[r2SCAN] BiOSm [P4/nmm]: heat of formation = -2.33 eV atom⁻¹
[r2SCAN] MnPdTe [F-43m]: heat of formation = -0.46 eV atom⁻¹
[PBE] Ga₂Pd₃ [Pnma]: heat of formation = -0.60 eV atom⁻¹
[r2SCAN] GeNbZr [P4/nmm]: heat of formation = -0.77 eV atom⁻¹
[r2SCAN] CuOs₂Sb₄Sn [I4̄2m]: heat of formation = 0.54 eV atom⁻¹
[r2SCAN+rVV10] AuBr₇Te [P1̄]: heat of formation = -0.29 eV atom⁻¹
[r2SCAN] Cs₂NiPSb [P2₁/m]: heat of formation = -0.51 eV atom⁻¹
[r2SCANh] zinc thioaluminate [Pc]: heat of formation = -1.23 eV atom⁻¹
[r2SCAN+D4] AgLuSe₂ [P4̄2₁m]: heat of formation = -1.36 eV atom⁻¹
[r2SCAN+rVV10] AlO₄Ru [I4₁md]: heat of formation = -2.04 eV atom⁻¹
[r2SCAN] CaCd₃NaTl [P6₃mc]: heat of formation = -0.24 eV atom⁻¹
[r2SCAN+U] CrO₆ScV₂ [R3]: heat of formation = -2.81 eV atom⁻¹
[r2SCAN+U] CoMnO₆Sr₂ [Fm3̄m]: heat of formation = -2.19 eV atom⁻¹
[PBE] BrClSr [Pnma]: heat of formation = -2.34 eV atom⁻¹
[r2SCAN+U] Cl₄I₂MnRe [C2]: heat of formation = -0.89 eV atom⁻¹
[r2SCAN+U+rVV10] molybdenum trichloride [Fddd]: heat of formation = -1.31 eV atom⁻¹ [measured: MoCl3 (phase not stated): formation enthalpy = -403.3 kJ/mol]
[r2SCAN] FeO₄Rb₅ [Pmn2₁]: heat of formation = -1.41 eV atom⁻¹
[r2SCAN] full-Heusler Fe₂HfSi: heat of formation = -0.33 eV atom⁻¹
[HSE06] PdSnF8 [Imm2]: heat of formation = -1.81 eV atom⁻¹
[PBE] epsilon-iron monosilicide: heat of formation = -0.51 eV atom⁻¹ [measured: formation enthalpy = -80.3 kJ/mol, or -0.416 eV/atom (298 K)]
[r2SCAN] CdMg₃ [P6₃/mmc]: heat of formation = -0.08 eV atom⁻¹ [measured: formation enthalpy = -22.6 kJ/mol for CdMg3 (298 K)]
[r2SCAN+U] Mn₃O₇ [P1̄]: heat of formation = -1.38 eV atom⁻¹
[r2SCAN] GeMnRu₂ [P4/mmm]: heat of formation = -0.30 eV atom⁻¹
[r2SCAN+rVV10] I₆OsPb₂ [P2₁/c]: heat of formation = -0.34 eV atom⁻¹